Simulation summary

At the rev-vdW-DF2//r2SCAN+rVV10 level, the reaction AlCl3(NH3)* + 3 H* (on O) → Al vacancy holding 3 H + AlCl3(NH3)(g) at a top Al atom (originally bonded to 3 O) on adsorbate-free amorphous Al2O3 (surface area of 1.11 nm² per cell) (remark: not checked against measurements; a state may be metastable; one patch of a glass that a learned potential made) shows a desorption energy (E_des) of the etch product of 2.39 eV.

According to ωB97M-V//r2SCAN+rVV10, the reaction Mg(NMe2)2* → Mg vacancy + Mg(NMe2)2(g) at a top Mg atom (originally bonded to 5 Cl) on MgCl2(10-14) (surface area of 1.56 nm² per cell) (remark: not checked against measurements) has a desorption energy (E_des) of the etch product of 4.34 eV.

According to RPBE//r2SCAN+rVV10, the reaction La(OH)* + 2 F* → La vacancy + LaF2(OH)(g) at a top La atom (originally bonded to 9 F) on LaF3(0001) (1.33 nm² cell) (remark: not checked against measurements) has a desorption energy (E_des) of the etch product of 3.09 eV.

At the HSE06-D3(BJ)//r2SCAN+rVV10 level, the reaction HfBr* + 3 F* → HfF3Br(g) at the added Hf atom (originally bonded to 6 F) on HfF4(100) slab with one more HfF4 unit (surface area of 1.52 nm² per cell) (remark: not checked against measurements) shows a desorption energy (E_des) of the etch product of 1.64 eV.

According to RPBE//r2SCAN+rVV10, the reaction Sc* + 3 F* → Sc vacancy + ScF3(g) at a top Sc atom (originally bonded to 6 F) on ScF3(100) at its sixfold site (1.62 nm² cell) (remark: not checked against measurements; includes a rearrangement of the surface; the vacancy's form may be peculiar to r2SCAN+rVV10) has a desorption energy (E_des) of the etch product of 4.20 eV.

According to HSE06-D3(BJ)//r2SCAN+rVV10, the reaction Ga(CH3)* + 2 F* → GaF2(CH3)(g) at the added Ga atom (originally bonded to 6 F) on GaF3(01-12) slab with one more GaF3 unit (surface area of 2.01 nm² per cell) (remark: not checked against measurements) has a desorption energy (E_des) of the etch product of 2.54 eV.

According to RPBE//r2SCAN+rVV10, the reaction Zn(N2H4)* + 2 Cl* → Zn vacancy + ZnCl2(N2H4)(g) at a top Zn atom (originally bonded to 4 Cl) on δ-ZnCl2(100) (1.82 nm² cell) (remark: not checked against measurements) has a desorption energy (E_des) of the etch product of 0.79 eV.

At the HSE06-D3(BJ)//r2SCAN+rVV10 level, the reaction Zn(C2H5)2* → Zn vacancy + Zn(C2H5)2(g) at a top Zn atom (originally bonded to 5 F) on ZnF2(110) (surface area of 1.65 nm² per cell) (remark: not checked against measurements; a state may be metastable) shows a desorption energy (E_des) of the etch product of 0.61 eV.

At the ωB97M-V//r2SCAN+rVV10 level, the reaction Zr(py)* + 4 F* → Zr vacancy + ZrF4(py)(g) (py = pyridine) at a top Zr atom (originally bonded to 6 F) on β-ZrF4 (100) surface (surface area of 1.54 nm² per cell) (remark: not checked against measurements) shows a desorption energy (E_des) of the etch product of 4.16 eV.

According to HSE06-D3(BJ)//r2SCAN+rVV10, the reaction MgCl2(NH3)* + 2 H* (on O) → Mg vacancy holding 2 H + MgCl2(NH3)(g) at a top Mg atom (originally bonded to 5 O) on (100)-oriented MgO with a clean surface (surface area of 1.41 nm² per cell) (remark: not checked against measurements; a state may be metastable) has a desorption energy (E_des) of the etch product of 3.40 eV.

At the r2SCAN+rVV10 level, the reaction AlH* + 2 F* → Al vacancy + AlHF2(g) at a top Al atom (originally bonded to 5 F) on 5-coordinate surface site on α-AlF3(01-12) (surface area of 1.92 nm² per cell) (remark: not checked against measurements; a state may be metastable) shows a desorption energy (E_des) of the etch product of 4.93 eV.

At the rev-vdW-DF2//r2SCAN+rVV10 level, the reaction Zn(CF3COO)2* → Zn vacancy + Zn(CF3COO)2(g) at a top Zn atom (originally bonded to 4 F and 1 O) on fluorinated ZnO(10-10) in the wurtzite structure, 11.9×10¹⁴ F/cm² (surface area of 1.34 nm² per cell) (remark: not checked against measurements; the surface is metastable, as it has a lower form) shows a desorption energy (E_des) of the etch product of 2.75 eV.

According to r2SCAN+rVV10, the reaction Al(TMEDA)* + 3 F* → Al vacancy + AlF3(TMEDA)(g) (TMEDA = tetramethylethylenediamine) at a top Al atom (originally bonded to 4 F and 2 O) on AlOF in amorphous form (1.39 nm² supercell with the surface rebuilt) (remark: not checked against measurements; a state may be metastable; one site of one small amorphous model) has a desorption energy (E_des) of the etch product of 4.93 eV.

According to HSE06-D3(BJ)//r2SCAN+rVV10, the reaction In(hfac)2* + F* → In vacancy + InF(hfac)2(g) at a top In atom (originally bonded to 3 O and 3 F) on fluorinated bixbyite In2O3(111), with 3.4 F per nm² (1.78 nm² cell) (remark: not checked against measurements; a state may be metastable) has a desorption energy (E_des) of the etch product of 4.57 eV.

According to r2SCAN+rVV10, the reaction Hf(CH3CN)2* + 4 Cl* → Hf vacancy + HfCl4(CH3CN)2(g) at a top Hf atom (originally bonded to 4 O and 3 Cl) on chlorinated m-HfO2(-111) with 9.2 Cl/nm² (surface area of 1.31 nm² per cell) (remark: not checked against measurements; a state may be metastable; includes the strain of a crowded layer; may include a rearrangement of the surface) has a desorption energy (E_des) of the etch product of 1.95 eV.

At the rev-vdW-DF2//r2SCAN+rVV10 level, the reaction HfBr2* + 2 F* → Hf vacancy + HfF2Br2(g) at a top Hf atom (originally bonded to 6 F) on amorphous HfOF2 (1.39 nm² cell) (remark: not checked against measurements; one site of one small amorphous model) shows a desorption energy (E_des) of the etch product of 2.17 eV.